First-principles data

Task: estimate the DFT (PBEsol) result for Ba2ZrSnO6 (P4/mmm) (-2.4% biaxial strain in the (110) plane).
Answer: static dielectric constant ε_0 30.7